Simulation summary

Calculations on Ru2CoAl3 (space group P4/mmm) with DFT (LDA) yield a near-Fermi-level density of states (DOS, window half-width ≈ 0.4 eV) of 0.667 states/eV per atom.

With DFT (LDA), we obtain for N incorporated on the C sublattice (site 4 of 8) in Nb₃Si₅C₈ (space group P3m1, #156) (doped with 4.17% nitrogen) a near-Fermi-level density of states (DOS, window half-width ≈ 0.4 eV) of 0.386 states/eV per atom.

With MS-PBEl, we obtain for P incorporated on the S sublattice (next to 3 Mo) in MoTaSSe₃ (space group P3m1, #156) (substitution level 1/6) a near-Fermi-level density of states (DOS, window half-width ≈ 0.4 eV) of 0.434 states/eV per atom.

With hybrid DFT (HSE06), we obtain for VHf₂C₃ (space group I4/mmm, #139) a near-Fermi-level density of states (DOS, window half-width ≈ 0.4 eV) of 0.269 states/eV per atom.

With r²SCAN+D3(BJ)+SOC, we obtain for BiY₆O₁₂ (space group R3̄, #148) (remark: doubtful: a reported test of magnetic order or of stability may not show what is said of it) a near-Fermi-level density of states (DOS, window half-width ≈ 0.4 eV) of 0.591 states/eV per atom.

Calculations on PdIrMg₄Ge₂ (space group P6̄m2, #187) with DFT-PBEsol yield a near-Fermi-level density of states (DOS, window half-width ≈ 0.4 eV) of 0.194 states/eV per atom, a G_Hill of 57.18 GPa, an isotropic Young's modulus in the Voigt–Reuss–Hill (VRH) scheme of 143.4 GPa, an elastic tensor component C11 of 211.7 GPa, an elastic tensor component C12 of 107.0 GPa and an elastic tensor component C13 of 31.35 GPa.

With hybrid DFT (HSE06), we obtain for Se incorporated on the Te sublattice in Y₂TeS (space group R3m, #160) (substitution level 1/13) (remark: doubtful: the average over energy may be far from the value at the Fermi level itself, and can even change the other way) a near-Fermi-level density of states (DOS, window half-width ≈ 0.4 eV) of 0.239 states/eV per atom.

Calculations on a neutral missing Sb atom in In₃SbSe₂ (space group I4/mmm, #139) (calculated in a cell of 30 atoms) with MS-PBEl yield a near-Fermi-level density of states (DOS, window half-width ≈ 0.4 eV) of 0.286 states/eV per atom.

With DFT-PBEsol, we obtain for YRh2Zn3 (space group P6/mmm) a near-Fermi-level density of states (DOS, window half-width ≈ 0.4 eV) of 0.641 states/eV per atom.

With DFT (r2SCAN), we obtain for Ti incorporated on the Mo sublattice (site 3 of 4) in Mo₁₃Nb₃ (space group Pm3̄m, #221) (substitution level 1/26) a near-Fermi-level density of states (DOS, window half-width ≈ 0.4 eV) of 0.513 states/eV per atom.

Calculations on a neutral Ti-on-Zr antisite defect (site 1 of 2) in RuTiZr₂N₄ (space group P2₁/m, #11) (calculated in a cell of 32 atoms) with r²SCAN+rVV10 yield a near-Fermi-level density of states (DOS, window half-width ≈ 0.4 eV) of 0.257 states/eV per atom.

With DFT-PBEsol, we obtain for V₂S₃ (space group P1̄, #2) a near-Fermi-level density of states (DOS, window half-width ≈ 0.4 eV) of 0.604 states/eV per atom, a spin polarisation of the electronic states near the Fermi level of 15.54 % and a largest local spin magnetic moment μ_spin of 1.409 μ_B.

Calculations on C incorporated on the N sublattice (next to 5 Sc and 1 Ti) in TiSc₃N₄ (space group Cmmm, #65) (substitution level 1/16) with AM05 yield a near-Fermi-level density of states (DOS, window half-width ≈ 0.4 eV) of 0.162 states/eV per atom.

Calculations on Zn incorporated on the In sublattice in InAgSe₂ (space group R3̄m, #166) (doped with 25% zinc) with DFT (r2SCAN) yield a near-Fermi-level density of states (DOS, window half-width ≈ 0.4 eV) of 0.310 states/eV per atom.

With mTASK, we obtain for Sn₂AuPd₉ (space group P4/mmm, #123) a near-Fermi-level density of states (DOS, window half-width ≈ 0.4 eV) of 0.697 states/eV per atom.

With hybrid DFT (HSE06), we obtain for Sn₃Pd₂IrLa₃ (space group P6̄2m, #189) a near-Fermi-level density of states (DOS, window half-width ≈ 0.4 eV) of 0.346 states/eV per atom.

With DFT (r2SCAN), we obtain for Nb6CuP2 (space group P-62m) a near-Fermi-level density of states (DOS, window half-width ≈ 0.4 eV) of 0.725 states/eV per atom, an elastic tensor component C11 of 147.2 GPa, an elastic tensor component C12 of 323.1 GPa, an elastic tensor component C13 of 143.8 GPa, an elastic tensor component C33 of 291.6 GPa and an elastic tensor component C44 of 91.26 GPa.

With DFT (LDA), we obtain for a neutral missing Mo atom (site 2 of 3) in VMo₃S₆Se₂ (space group P3m1, #156) (calculated in a cell of 36 atoms) a near-Fermi-level density of states (DOS, window half-width ≈ 0.4 eV) of 0.424 states/eV per atom, a spin polarisation of the electronic states near the Fermi level of -5.84 %, a total spin magnetic moment of the cell of 1.823 μ_B and a largest local spin magnetic moment μ_spin of 0.558 μ_B.

With hybrid DFT (HSE06), we obtain for La₆As₂P₃Se (space group P1̄, #2) a near-Fermi-level density of states (DOS, window half-width ≈ 0.4 eV) of 0.187 states/eV per atom.

Calculations on Bi incorporated on the Te sublattice (next to 3 Ir) in Ir₂RhTe₆ (space group C2/m, #12) (doped with 4.17% bismuth) with r²SCAN+SOC yield a near-Fermi-level density of states (DOS, window half-width ≈ 0.4 eV) of 0.294 states/eV per atom.

Calculations on Nb2Cr3Si (space group P63/mmc) with DFT (LDA) yield a near-Fermi-level density of states (DOS, window half-width ≈ 0.4 eV) of 0.647 states/eV per atom.

With HSEsol, we obtain for Pd incorporated on the Pt sublattice (next to 6 Pt and 6 Rh) in Pt₇Rh₅ (space group C2/m, #12) (substitution level 1/21) a near-Fermi-level density of states (DOS, window half-width ≈ 0.4 eV) of 1.113 states/eV per atom.

Calculations on La incorporated on the Nb sublattice in Nb₃S₄ (space group P6₃/m, #176) (doped with 8.33% lanthanum) with HSE12s yield a near-Fermi-level density of states (DOS, window half-width ≈ 0.4 eV) of 0.215 states/eV per atom.

With DFT (r2SCAN), we obtain for InSn₃Ge₁₁C₃ (space group P1, #1) (short dopant–dopant distance) a near-Fermi-level density of states (DOS, window half-width ≈ 0.4 eV) of 0.212 states/eV per atom.

Calculations on neutral interstitial Pt in Pd₃PtSe₈ (space group C2/m, #12) (calculated in a cell of 36 atoms) with r²SCAN+rVV10 yield a near-Fermi-level density of states (DOS, window half-width ≈ 0.4 eV) of 0.348 states/eV per atom.

With hybrid DFT (HSE06), we obtain for Cu₄AuEr (space group F4̄3m, #216) a near-Fermi-level density of states (DOS, window half-width ≈ 0.4 eV) of 0.974 states/eV per atom, a spin polarisation of the electronic states near the Fermi level of -60.34 % and a largest local spin magnetic moment μ_spin of 2.927 μ_B.

Calculations on a neutral missing Se atom in SnInNi₃Se₂ (space group R3̄m, #166) (calculated in a cell of 28 atoms) with DFT-PBEsol yield a near-Fermi-level density of states (DOS, window half-width ≈ 0.4 eV) of 0.578 states/eV per atom.

Calculations on IrFeTa₆ (space group Pm3̄, #200) with BEEF-vdW yield a near-Fermi-level density of states (DOS, window half-width ≈ 0.4 eV) of 0.653 states/eV per atom.

Calculations on Pt₄Se₅STe₂ (space group P1, #1) with rVV10 yield a near-Fermi-level density of states (DOS, window half-width ≈ 0.4 eV) of 0.320 states/eV per atom and a mixing enthalpy with respect to Cm Pt₂Se₃Te and Cm Pt₂S₃Te of 5.567 meV per atom.

Calculations on a neutral Te-on-Sc antisite defect in Sc₂SbTe (space group R3̄m, #166) (calculated in a cell of 28 atoms) with hybrid DFT (HSE06) yield a near-Fermi-level density of states (DOS, window half-width ≈ 0.4 eV) of 0.327 states/eV per atom.

Calculations on WB (space group C2/c, #15) with rev-vdW-DF2 yield a near-Fermi-level density of states (DOS, window half-width ≈ 0.4 eV) of 0.378 states/eV per atom.

Calculations on Li incorporated on the Mg sublattice (site 1 of 2) in Au₄HfMg₃ (space group P4/mmm, #123) (substitution level 1/12) with hybrid DFT (HSE06) yield a near-Fermi-level density of states (DOS, window half-width ≈ 0.4 eV) of 0.386 states/eV per atom.